Computed values

formula; space group; system; functional; remark; result
SrAl2HfO6; #155; -; PBE; doubtful; harmonic mean of the directional hole effective masses 1.984 m_0
Sc2YAlO6; #146; -; PBEsol; doubtful; harmonic mean of the directional hole effective masses 2.268 m_0
ordered Ge0.25Si0.75C; #156; +1.5% uniaxial strain along [0001]; WC; -; harmonic mean of the directional hole effective masses 0.567 m_0
Cd5ZnS5Se; #3; +3% uniaxial strain along [001], other dimensions held; PBEsol; -; "harmonic mean of the directional hole effective masses 0.276 m_0; energy relative to the unstrained structure 4.862 meV atom⁻¹; uniaxial stress σ (positive in tension) 2.399 GPa"
CrO3; Ama2; +1.6% biaxial strain in the (010) plane, other dimensions held; PBE+D3(BJ); doubtful; harmonic mean of the directional hole effective masses 2.732 m_0
K2Be2AsSb; #187; -; LDA; -; harmonic mean of the directional hole effective masses 0.333 m_0
Mg2Cd2S3Se; #156; -; PBE; -; harmonic mean of the directional hole effective masses 0.443 m_0
Al3PAsSb; #156; -; PBEsol; -; "harmonic mean of the directional hole effective masses 0.246 m_0; Hill shear modulus 36.39 GPa; VRH Young's modulus 92.60 GPa; elastic constant C11 122.3 GPa; elastic constant C12 42.44 GPa"
Ge4SSeTe2; -; two-dimensional structure, +2% biaxial strain in its plane; PBE; -; harmonic mean of the directional hole effective masses 0.260 m_0
ordered Sn0.25Ge0.75Te; #8; -; AM05; -; harmonic mean of the directional hole effective masses 0.076 m_0
vacancy-ordered double perovskite cesium tellurium chloride; #225; -; LDA; -; harmonic mean of the directional hole effective masses 2.236 m_0
Li2TaNbS6; #146; -; PBE; -; harmonic mean of the directional hole effective masses 0.732 m_0
KAgSeO6; P312; at 12 GPa; PBEsol+D3(BJ); -; harmonic mean of the directional hole effective masses 3.031 m_0
ordered In0.5Al0.5N; #160; -; r2SCAN; -; harmonic mean of the directional hole effective masses 0.421 m_0
Sn4SSe2Te; #6; -; LDA; -; harmonic mean of the directional hole effective masses 0.932 m_0
Sn2Ge2SSe3; #6; -; PW91; -; harmonic mean of the directional hole effective masses 0.233 m_0
InCu7O4; P2/m; +3% biaxial strain in the (100) plane; PBE+U; -; harmonic mean of the directional hole effective masses 0.859 m_0
WMo3Te8; Imm2; +0.5% uniaxial strain along [100]; PBE; -; harmonic mean of the directional hole effective masses 1.272 m_0
Zr6TiGeO16; #5; -2.4% biaxial strain in the (001) plane; r2SCAN; -; "harmonic mean of the directional hole effective masses 2.010 m_0; energy relative to the unstrained structure 10.53 meV atom⁻¹; direction-averaged in-plane stress σip (positive for tension) -6.344 GPa"
alumina (Al2O3); #33; -1.2% biaxial strain in the (010) plane; PBE; doubtful; harmonic mean of the directional hole effective masses 2.574 m_0
YGa2AlN4; R3m; -; r2SCAN+SOC; doubtful; harmonic mean of the directional hole effective masses 0.557 m_0
In2GaP3; #156; +1.5% biaxial strain in the (0001) plane; WC; -; harmonic mean of the directional hole effective masses 0.184 m_0
ZrCoP; #216; -; PBEsol; -; harmonic mean of the directional hole effective masses 1.223 m_0
InAl2GaP3Sb; #1; on the lattice of InAl2GaAs3Sb; r2SCAN; -; harmonic mean of the directional hole effective masses 0.217 m_0
AlB3N4; P-4m2; -; r2SCAN; -; harmonic mean of the directional hole effective masses 0.834 m_0
Al3PAs2; #44; -1.5% uniaxial strain along [010]; r2SCAN; -; harmonic mean of the directional hole effective masses 0.302 m_0
MgCdZn4O6; #8; -; r2SCAN; -; harmonic mean of the directional hole effective masses 0.624 m_0
Sr6CGeO2; #44; -; PBEsol; -; harmonic mean of the directional hole effective masses 0.517 m_0
GaInO3; #194; -; PBE; -; harmonic mean of the directional hole effective masses 1.598 m_0
InGaSSe; #6; -0.75% uniaxial strain along [100]; PBE+D3(BJ); -; "harmonic mean of the directional hole effective masses 0.253 m_0; energy relative to the unstrained structure 0.348 meV atom⁻¹; uniaxial stress σ (positive in tension) -0.546 GPa"
Ga3Se2S; #8; -; LDA; -; harmonic mean of the directional hole effective masses 0.234 m_0
cubic cesium germanium bromide; #221; -; PBEsol; -; harmonic mean of the directional hole effective masses 0.038 m_0